[r2SCAN meta-GGA] AgZn4In (F-43m): 5p orbital population per In atom (occupied states) = 3.2, EF-referenced center of mass of the occupied In 5p partial DOS = -3.96 eV
[r²SCAN shifted to the HSE06 gap] K₂H₂P₂O₆·H₂O (P2₁/c, #14): direct absorption onset at α = 1 μm⁻¹ = 7.09 eV, calculated onset energy in excess of the band gap Eg = 0.41 eV, direct absorption onset at α = 10 μm⁻¹ = 7.40 eV, optical absorption coefficient for vertical transitions at a wavelength of 589 nm = 0.00 per μm, ideal solar conversion efficiency of a 0.5 micron thick PV cell without phonon-assisted absorption = 0.0 %
[r²SCAN+rVV10 shifted to the HSE06 gap] C12H13F3N2O5 (P1): long-wavelength index of refraction = 1.76, ion-clamped dielectric constant = 3.11, RI at 589 nm = 1.86, optical birefringence (λ → ∞) = 0.400, birefringence at 589 nm = 0.528, Abbe number = 8.5
[r²SCAN+U shifted to the HSE06 gap] Cs₂MnP₄O₁₂ (P2₁/c, #14): direct absorption onset at α = 1 μm⁻¹ = 6.79 eV, calculated onset energy in excess of the band gap Eg = 1.08 eV, direct absorption onset at α = 10 μm⁻¹ = 8.39 eV, optical absorption coefficient for vertical transitions at a wavelength of 589 nm = 0.00 per μm, ideal solar conversion efficiency of a 0.5 micron thick PV cell without phonon-assisted absorption = 0.0 %